Ba2ScTaO6 (barium scandium tantalum oxide) (space group Pmm2) ([100] axis strained uniaxially by +1.5%) was studied in PBEsol (remark: doubtful), where its directional harmonic mean hole mass ⟨1/m_h*⟩⁻¹ equals 1.643 m_e.